Calculated properties

Calculations on CoAl (110) bonded to B-terminated YB2 (0001) with r2SCAN+rVV10 yield an ideal work of separation of 4.96 J m-2, a work of adhesion (limited to the metal's work of cohesion) of 4.96 J m-2, a contact angle of 31 deg and an interfacial distance of 1.77 Å.